Simulation summary

With ωB97M-V/SMD//B3LYP-D4 with no outer waters, we obtain for the aqueous species TeO(H3SiO4)(OH)4⁻ (octahedral, singlet, ligand bound by 1 O, protonated at O ×3; ligand, in any protonation state: silicate) an intrinsic atomic orbital charge on Te of 2.80 e, an intrinsic atomic orbital charge on the H3SiO4 ligand of -0.69 e, a mean intrinsic atomic orbital charge per hydroxide ligand of -0.51 e, an intrinsic atomic orbital charge on the oxo ligand of -1.09 e and an intrinsic atomic orbital charge on the most positive H of 0.423 e.